Simulation summary

Sm2BiO2 [I4/mmm] was studied in r²SCAN, where its reflectance (450 nm) equals 18 %, its reflectance (550 nm) equals 13 %, its reflectance (633 nm) equals 61 % and its reflectance (650 nm) equals 63 %.
Within r²SCAN, V6SnAs [Pm-3] is found to have a reflectance (450 nm) of 58 %, a reflectance (550 nm) of 59 %, a reflectance (633 nm) of 63 % and a reflectance (650 nm) of 63 %.
Ca8PdAu2 [C2/m] was studied in r²SCAN, where its reflectance (450 nm) equals 62 %, its reflectance (550 nm) equals 69 %, its reflectance (633 nm) equals 70 % and its reflectance (650 nm) equals 71 %.
Sc2Ni12Si7 [P-3] was studied in r²SCAN, where its reflectance (450 nm) equals 44 %, its reflectance (550 nm) equals 51 %, its reflectance (633 nm) equals 52 % and its reflectance (650 nm) equals 52 %.
SrCu2Sb2O4Se2 [I4/mmm] was studied in r2SCAN+rVV10, where its reflectance (450 nm) equals 19 %, its reflectance (550 nm) equals 14 %, its reflectance (633 nm) equals 6 % and its reflectance (650 nm) equals 6 %.
Within r²SCAN, Sc5TiP6 [C2/m] is found to have a reflectance (450 nm) of 42 %, a reflectance (550 nm) of 43 %, a reflectance (633 nm) of 43 % and a reflectance (650 nm) of 42 %.
ScIr2Si [Cmcm] was studied in r²SCAN, where its reflectance (450 nm) equals 50 %, its reflectance (550 nm) equals 48 %, its reflectance (633 nm) equals 45 % and its reflectance (650 nm) equals 44 %.
HfTiMoZn [P4mm] was studied in r²SCAN, where its reflectance (450 nm) equals 52 %, its reflectance (550 nm) equals 47 %, its reflectance (633 nm) equals 48 % and its reflectance (650 nm) equals 50 %.
Ti3CoAl3Si2 [P-62m] was studied in r²SCAN, where its reflectance (450 nm) equals 52 %, its reflectance (550 nm) equals 51 %, its reflectance (633 nm) equals 51 % and its reflectance (650 nm) equals 51 %.
Au2Ga3 [P-3m1] was studied in r²SCAN, where its reflectance (450 nm) equals 79 %, its reflectance (550 nm) equals 79 %, its reflectance (633 nm) equals 82 % and its reflectance (650 nm) equals 82 %.
Pt2AuZn8 [Immm] was studied in r²SCAN, where its reflectance (450 nm) equals 53 %, its reflectance (550 nm) equals 69 %, its reflectance (633 nm) equals 76 % and its reflectance (650 nm) equals 77 %.
Within r²SCAN, Cu3Au-type Mg3In is found to have a reflectance (450 nm) of 82 %, a reflectance (550 nm) of 80 %, a reflectance (633 nm) of 84 % and a reflectance (650 nm) of 84 %.
Within r²SCAN, Ni2Cu5Ga [Pbam] is found to have a reflectance (450 nm) of 58 %, a reflectance (550 nm) of 65 %, a reflectance (633 nm) of 68 % and a reflectance (650 nm) of 68 %.
SrMg2GaSi [I4mm] was studied in r²SCAN, where its reflectance (450 nm) equals 46 %, its reflectance (550 nm) equals 53 %, its reflectance (633 nm) equals 55 % and its reflectance (650 nm) equals 54 %.
Within r2SCAN+rVV10, Li2PdCl5 [Cmcm] is found to have a reflectance (450 nm) of 21 %, a reflectance (550 nm) of 28 %, a reflectance (633 nm) of 37 % and a reflectance (650 nm) of 38 %.
ZrPt2Zn2 [P2_1/m] was studied in r²SCAN, where its reflectance (450 nm) equals 48 %, its reflectance (550 nm) equals 47 %, its reflectance (633 nm) equals 51 % and its reflectance (650 nm) equals 51 %.